With r2SCAN+rVV10, we obtain for the band of the umbrella of CH3 bonded to Si (3 modes per cell) at the reacting site before the step O-SiMe3* + ZnEt2 → O-ZnEt* + SiMe3Et (earlier: SiMe3(NMe2) binds at O-H and loses NMe2 as HNMe2) on α-cristobalite SiO<sub>2</sub>(101) with a single-silanol density of 4.9 nm⁻² (cell area 1.6 nm²) (remark: not checked against measurements) an out-of-plane IR intensity per cell of 18 km/mol.
With HSE06 on r2SCAN+rVV10 geometries, we obtain for planar-constrained hexagonal h-AlN with 16.7% of the cations replaced by Ca and 16.7% by Zr (in-plane lattice fixed to that of wurtzite (0001) at +2% biaxial strain, one Al<sub>32</sub>Ca<sub>8</sub>Zr<sub>8</sub>N<sub>48</sub> special quasirandom structure) (remark: not checked against measurements) a highest occupied level with respect to that of the wurtzite film, using the anions for alignment of 0.42 eV and an E<sub>CBM</sub> − E<sub>CBM</sub>(wurtzite film), aligned at the anions of -0.55 eV.
Calculations on a Cl atom (bonded to Si of the surface; one of 2 alike) of reacted Cl2 (split into 2 × Cl (on Si)) on beta-Si<sub>3</sub>N<sub>4</sub> (0001) (clean surface) (adsorbed at an areal density of 0.67/nm²) with r2SCAN+rVV10 (remark: the surface is metastable, as it has a lower form; other products may be lower) yield a bond length between adsorbate Cl and surface Si of 2.01 Å and a vertical offset Δz from the highest non-H atom of the pre-adsorption surface of 1.5 Å.
With r2SCAN-D4/SMD//B3LYP-D4 with no outer waters, we obtain for aqueous complex formation ([Ge(H<sub>2</sub>O)<sub>4</sub>]^2+ + C<sub>4</sub>H<sub>4</sub>O<sub>6</sub>^2- = [Ge(C<sub>4</sub>H<sub>4</sub>O<sub>6</sub>)(H<sub>2</sub>O)] + 3 H<sub>2</sub>O) (ligand, in any protonation state: L-tartrate) (remark: the same calculation in ωB97M-V/SMD missed its lab check; the method's mean absolute error on like measurements is 10.1 log units) a log10 of the association constant at 25 °C of 27.0.